DFT results

## HfMoTiZn [P4mm]
optB88-vdW results
density of states within about 0.2 eV of the Fermi level: 0.926 states/eV per atom
mean Fermi velocity: 3.308 10⁵ m/s